DFT results

compound; space group; system; functional; cell volume per atom [Å³/atom]
HfN6Ti2V3; C2/m; +2% uniaxial strain along [001]; PET-OMAD-S (machine-learned potential); 9